Computed values

cobalt metal in No. 191 | DFT-HSE06 (remark: doubtful: the cells may be in different spin or electronic states, so their differences needn't come from the stated change) | density of electronic states g(E) within roughly 0.2 eV on either side of the Fermi level 0.661 states/eV per atom | spin polarization ratio near the Fermi energy -70.59 % | largest local spin magnetic moment μ_spin 2.154 Bohr magnetons; vs measured: Co (phase not stated): ordered moment 1.71 μB (for Co, spin moment, 3d plus 4s, neutron diffraction)
ordered In0.8Ga0.2Te0.6Se0.4 in No. 160, (010) surface plane, 6.3 Å thin film | DFT-PBEsol | density of electronic states g(E) within roughly 0.2 eV on either side of the Fermi level 0.221 states/eV per atom
tricopper germanide in No. 194, (0001) surface plane, 12.5 Å thin film | PBEsol+D3(BJ) | density of electronic states g(E) within roughly 0.2 eV on either side of the Fermi level 0.299 states/eV per atom
InTi3S6 in No. 148 | DFT-PBEsol | density of electronic states g(E) within roughly 0.2 eV on either side of the Fermi level 0.400 states/eV per atom | VRH shear modulus G 22.70 GPa | E_Hill 52.79 GPa | elastic stiffness constant C11 116.9 GPa | elastic stiffness constant C12 23.88 GPa | elastic stiffness constant C13 5.66 GPa
AgPd6Fe2 in No. 12 | HSE12s | density of electronic states g(E) within roughly 0.2 eV on either side of the Fermi level 0.255 states/eV per atom | spin polarization ratio near the Fermi energy -19.47 % | largest local spin magnetic moment μ_spin 3.658 Bohr magnetons
InAuZr in No. 189, (10-10) surface plane, 18.7 Å thin film | DFT-r2SCAN | density of electronic states g(E) within roughly 0.2 eV on either side of the Fermi level 0.603 states/eV per atom
GaIn2Mg3Ca3, (10-10)-oriented film, roughly 14 angstroms thick, using the ordered phase's crystallographic axes, outermost calcium atoms replaced by strontium | DFT-PBEsol (remark: doubtful) | density of electronic states g(E) within roughly 0.2 eV on either side of the Fermi level 0.620 states/eV per atom
TaYGe in No. 129, (100) surface plane, 10.0 Å thin film | DFT (LDA) | density of electronic states g(E) within roughly 0.2 eV on either side of the Fermi level 0.978 states/eV per atom
AuMg2BaSi in No. 107 | WC | density of electronic states g(E) within roughly 0.2 eV on either side of the Fermi level 0.407 states/eV per atom
Ca4PtAu, (001) film, about 11 Å thick (on the ordered crystal's own axes), with Eu for the outermost Ca | DFT-r2SCAN | density of electronic states g(E) within roughly 0.2 eV on either side of the Fermi level 0.622 states/eV per atom | spin polarization ratio near the Fermi energy 7.24 % | largest local spin magnetic moment μ_spin 6.960 Bohr magnetons
AgLa2Si in No. 11 | DFT-HSE06 | density of electronic states g(E) within roughly 0.2 eV on either side of the Fermi level 0.827 states/eV per atom
Hf2TiSi2 in P4/mbm, (101) surface, 11.3 Å film | HSEsol | density of electronic states g(E) within roughly 0.2 eV on either side of the Fermi level 0.562 states/eV per atom
In2Pd4Ca, (100)-oriented film, roughly 12 angstroms thick, using the ordered phase's crystallographic axes, outermost calcium atoms replaced by magnesium | HSEsol | density of electronic states g(E) within roughly 0.2 eV on either side of the Fermi level 0.319 states/eV per atom
ZnPt6La2 in No. 164, (0001) surface plane, 18.2 Å thin film | DFT-PBEsol | density of electronic states g(E) within roughly 0.2 eV on either side of the Fermi level 0.312 states/eV per atom
ZrScN2 in No. 166, (11-20) surface plane, 8.0 Å thin film | DFT-r2SCAN (remark: doubtful) | density of electronic states g(E) within roughly 0.2 eV on either side of the Fermi level 0.366 states/eV per atom
Mo4Cr5 in I4/mmm, (110) surface, 6.3 Å film | HSEsol | density of electronic states g(E) within roughly 0.2 eV on either side of the Fermi level 0.774 states/eV per atom
Sc5SeS5 in P-1, (010) surface, 10.9 Å film | DFT-HSE06 | density of electronic states g(E) within roughly 0.2 eV on either side of the Fermi level 0.181 states/eV per atom
TaNb4Mn5 in P4/mmm | DFT-PBEsol | density of electronic states g(E) within roughly 0.2 eV on either side of the Fermi level 0.320 states/eV per atom | VRH shear modulus G 98.93 GPa | E_Hill 261.4 GPa | elastic stiffness constant C11 466.0 GPa | elastic stiffness constant C12 132.1 GPa | elastic stiffness constant C13 132.6 GPa
ordered HfAs0.5P0.5 in No. 194, (11-20) surface plane, 5.5 Å thin film | DFT (LDA) | density of electronic states g(E) within roughly 0.2 eV on either side of the Fermi level 0.424 states/eV per atom
Nb5Te4 in No. 87, (101) surface plane, 6.8 Å thin film | DFT-r2SCAN | density of electronic states g(E) within roughly 0.2 eV on either side of the Fermi level 0.543 states/eV per atom
Ga4PtRu3 in No. 166, (10-10) surface plane, 3.7 Å thin film | DFT-r2SCAN | density of electronic states g(E) within roughly 0.2 eV on either side of the Fermi level 0.560 states/eV per atom
tetragonal yttrium disilicide, (110) surface plane, 5.5 Å thin film | rev-vdW-DF2 | density of electronic states g(E) within roughly 0.2 eV on either side of the Fermi level 0.449 states/eV per atom
AlCu2Co in No. 160, (11-20) surface plane, 6.5 Å thin film | DFT-HSE06 | density of electronic states g(E) within roughly 0.2 eV on either side of the Fermi level 0.226 states/eV per atom | spin polarization ratio near the Fermi energy -9.13 % | largest local spin magnetic moment μ_spin 1.981 Bohr magnetons
GaPtLa2 in No. 11, (010) surface plane, 10.8 Å thin film | DFT-PBEsol | density of electronic states g(E) within roughly 0.2 eV on either side of the Fermi level 0.989 states/eV per atom